Calculated properties

- PtCoO2 [R-3m], +1.5% biaxial strain in the (11-20) plane, other dimensions held: PBEsol mean distance to the nearest neighbour 1.930 Å, shortest distance from Pt to its first shell of neighbours 2.016 Å, longest distance from Pt to its first shell of neighbours 2.016 Å
- Cs2HfCl6 [Fm-3m], +3% biaxial strain in the (110) plane, other dimensions held: PBEsol mean distance to the nearest neighbour 2.713 Å, shortest distance from Hf to its first shell of neighbours 2.441 Å, longest distance from Hf to its first shell of neighbours 2.445 Å
- CaHfCd6 [P4/mmm], +1.6% uniaxial strain along [100], other dimensions held: PBEsol mean distance to the nearest neighbour 3.034 Å, shortest distance from Ca to its first shell of neighbours 3.101 Å, longest distance from Ca to its first shell of neighbours 3.231 Å
- Zn2SnGeO6 [R3], +3% biaxial strain in the (10-10) plane, other dimensions held: PBE mean distance to the nearest neighbour 1.999 Å, shortest distance from O to its first shell of neighbours 1.939 Å, longest distance from O to its first shell of neighbours 2.369 Å
- Ba3Al2Si2 [Immm], +1% (001) biaxial strain, out-of-plane dimension fixed: r²SCAN mean distance to the nearest neighbour 2.989 Å, shortest distance from Al to its first shell of neighbours 2.563 Å, longest distance from Al to its first shell of neighbours 2.602 Å
- CdZn5O6 [P3m1], in the unit cell of MgZn5O6: PBEsol mean distance to the nearest neighbour 1.950 Å, mean distance from the Cd site to its 4 nearest neighbours 2.119 Å
- CaGe2 [R-3m], in the unit cell of CaSi2: PBEsol mean distance to the nearest neighbour 2.625 Å, mean distance from the Ge site to its 3 nearest neighbours 2.475 Å
- WSnSe4, atomically thin sheet: PBEsol mean distance to the nearest neighbour 2.555 Å, height between the outermost atoms 3.083 Å, lattice constant a 3.530 Å, lattice constant b 6.797 Å, mean distance from the W site to its 6 nearest neighbours 2.533 Å
- KLiBi2O6 [R32], in the unit cell of KLiNb2O6: PBEsol mean distance to the nearest neighbour 2.027 Å, mean distance from the Bi site to its 6 nearest neighbours 2.048 Å
- LiAlBr4, sheet, on the lattice of LiAlCl4: PBE mean distance to the nearest neighbour 2.501 Å, height between the outermost atoms 3.034 Å, mean distance from the Br site to its 3 nearest neighbours 2.551 Å
- PbGe3 [R3m], in the unit cell of SnGe3: PBEsol mean distance to the nearest neighbour 2.493 Å, mean distance from the Pb site to its 4 nearest neighbours 2.633 Å
- Ti2TaNbW4 [P2/m], +1.5% strain along [100], no Poisson relaxation: PBEsol mean distance to the nearest neighbour 2.736 Å, shortest distance from Ti to its first shell of neighbours 2.748 Å, longest distance from Ti to its first shell of neighbours 2.812 Å